First-principles data

[HISS] CsScS2 (space group R3m), (11-20) slab, 13.4 Å film: ionization potential (IP) = 4.59 eV
[r2SCAN+D3(BJ)-ATM] RbKI2O6 (space group Pm), neutral H in an interstitial position (H_i), 30-atom cell: total magnetic moment per cell = 1 Bohr magnetons, max. atomic spin moment ms = 0.762 Bohr magnetons
[MVS] MgAu2Sn (space group Fm-3m), (1 1 0) slab, 4.8 Å film: work function = 4.11 eV
[optB88-vdW] SrAgSi (space group P63/mmc), K dopant on a Sr site (K_Sr), 1 in 8: electronic density of states near the Fermi level (within about 0.4 eV) = 0.716 states/eV per atom
[SCAN+rVV10] V2WMoTe8 (space group P3m1), neutral Te vacancy (Vac_Te) (site 7 of 8), 48-atom cell (remark: doubtful: the moment doesn't fit the electron count, so bands are partly filled on this k-mesh): computed highest occupied to lowest unoccupied eigenvalue gap = 0.000 eV
[HSE06] W2Ru5Cu (space group Amm2): computed Eg = 0.00 eV
[HSE06] Y6CoBr10 (space group P-1), (001) surface, 8.4 Å film: E_vac − E_CBM = 3.42 eV
[r2SCAN] InAl4N5 (space group Imm2), neutral N vacancy (V_N) (next to 3 Al and 1 In), 50-atom cell: total magnetic moment per cell = 1 Bohr magnetons, max. atomic spin moment ms = 0.070 Bohr magnetons
[rev-vdW-DF2] TiSn2S6 (space group R-3), sheet, 2 layers (remark: doubtful: the cells may differ in a second way, such as a distortion that only some of them made, so their differences needn't come from the stated change): computed lowest direct bandgap = 0.639 eV
[PBEsol] Ti2ZnN (space group P63/mmc), Ni substituting for Zn, 1 in 8: electronic density of states near the Fermi level (within about 0.4 eV) = 0.601 states/eV per atom
[PBEsol] La6SnBi (space group P4/mmm), neutral La vacancy (next to 4 Bi and 8 La), 32-atom cell: electronic density of states near the Fermi level (within about 0.4 eV) = 1.233 states/eV per atom
[r2SCAN] VCrIrSi (space group F-43m), In substituting for Si, 25% In: a = 5.931 angstrom, average of the 8 shortest interatomic distances from the doping site = 2.636 angstrom, volume change per atom = 4.469 %
[r2SCAN+rVV10] BaCu2O2 (space group I41/amd), Cs dopant on a Ba site (Cs_Ba), 1 in 6: substitution energy = 2.97 eV
[LDA] In2Te3 (space group R-3c), (0001) slab, 13.3 Å film: electronic density of states near the Fermi level (within about 0.2 eV) = 0.430 states/eV per atom
[HSE06] Zr5Ga3 (space group I4/mcm) (remark: doubtful: it includes the strain energy of another functional's geometry): E_f = -0.57 eV atom⁻¹
[PBEsol] BaCaGa (space group P4/nmm): a = 5.102 angstrom, c-axis length = 8.036 angstrom, D_calc = 3.923 g/cm^3, nearest-neighbor distance averaged over all atoms = 3.171 angstrom, minimum atomic pair distance r_min = 3.115 angstrom
[r2SCAN] YTiCu2Pd4 (space group Pmm2): cell volume per atom = 15.5 Å³ per atom
[r2SCAN+SOC] Nb3C2 (space group R-3c), (0001) slab, 7.5 Å film: computed Eg = 0.00 eV
[LDA] Na2MnSiSe4 (space group P-4), neutral Mn vacancy (V_Mn) (site 2 of 2), 32-atom cell: total magnetic moment per cell = 5 Bohr magnetons, max. atomic spin moment ms = 4.661 Bohr magnetons
[PBE0] BaAg2SnS2Se2 (space group C2): computed widest gap in the density of states around EF = 1.837 eV, computed highest occupied to lowest unoccupied eigenvalue gap = 1.837 eV
[MACE-MPA-0 (machine-learned potential)] Mg2ZnO3 (space group Cmmm), neutral O vacancy (V_O) (site 2 of 4), 48-atom cell, from the pure elements (remark: doubtful): E_f = 6.02 eV
[r2SCAN] Cu2HgO4 (space group I41/amd): a = 5.452 angstrom, c-axis length = 11.73 angstrom
[HSE06] Pb2Sn4S3Se3 (space group P-3m1), (10-10) slab, 7.2 Å film: computed lowest direct bandgap = 0.948 eV
[PBEsol] Pb6S2SeTe3 (space group C2/m), (0 1 0) slab, 19.7 Å film: ionization potential (IP) = 4.53 eV